DFT results

When rhombohedral ordered Cd₀.₅Hg₀.₅S (R3m, no. 160) is calculated with PET-MAD-S 1.6 (machine-learned potential), the formation energy is -0.5 eV per atom.
We ran PBE+D3 on a two-dimensional crystal of rhombohedral Sb₂SSeTe (R3m, no. 160) (layer number N = 1) (remark: doubtful: it includes the strain energy of another functional's geometry) and found that its formation energy is -0.1 eV per atom.
When Na2Bi2S3Te (Cm) is calculated with DFT (LDA) (remark: doubtful: it includes the strain energy of another functional's geometry), the formation energy is -0.7 eV per atom.
We ran MACE-MPA-0 (machine-learned potential) on a sheet of LaYC2I2 (Cm) (1 layer) (remark: doubtful: it includes the strain energy of another functional's geometry) and found that its formation energy is -1.0 eV per atom.
We ran PET-OMAD-S (machine-learned potential) on In3Sb (Pmm2) (remark: doubtful: it relaxed to a cell whose proportions differ from the given one's by over 8%) and found that its formation energy is 0.0 eV per atom.
When Ta3NbGe2Se2 (C2) is calculated with DFT-PBE, the formation energy is -0.4 eV per atom.
When monoclinic Al₂Y₅LaO₁₂ (Cm, no. 8) is calculated with SevenNet-0 (machine-learned potential), the formation energy is -3.4 eV per atom.
When hexagonal MoSeTe (P6₃mc, no. 186) is calculated with MS2 (remark: doubtful: it includes the strain energy of another functional's geometry), the formation energy is -0.5 eV per atom.
We ran SevenNet-l3i5 (machine-learned potential) on trigonal TaZr₂Si₉C₁₂ (P31m, no. 157) and found that its formation energy is -0.1 eV per atom.
When MgPbSSe (R3m) is calculated with DFT-PBE, the formation energy is -0.9 eV per atom.
When a two-dimensional crystal of ordered Hf₀.₅Zr₀.₅PtSe₄ is calculated with DFT-PBE, the formation energy is -0.8 eV per atom.
We ran PBEsol+D3(BJ) on rhombohedral ordered HgSe₀.₄Te₀.₆ (R3m, no. 160) (remark: doubtful: it includes the strain energy of another functional's geometry) and found that its formation energy is 0.0 eV per atom.